PET-MAD, in a cluster expansion on structures that the potential relaxed and DFT didn't run on Ca2Cu3Zn8Al6 (R-3m), pair: Al Zn (remark: not scaled to DFT) finished: ordering energy by a learned potential's cluster expansion, scaled to DFT = -3 meV per atom